DFT results

| Crystal | Symmetry | Case | Theory | Remark | Common logarithm of the vacancy content per matrix atom that puts half of the O in O–vacancy complexes at 100 °C | Common logarithm of the vacancy content per matrix atom that puts half of the O in O–vacancy complexes at 400 °C | Common logarithm of the vacancy content per matrix atom that puts half of the O in O–vacancy complexes at 800 °C |
|---|---|---|---|---|---|---|---|
| Ti$_{2}$AlN | P6$_{3}$/mmc, #194 | one O atom captured by the Al monovacancy | RPBE on rescaled r²SCAN geometries | not checked against measurements | -11.1 | -6.6 | -4.5 |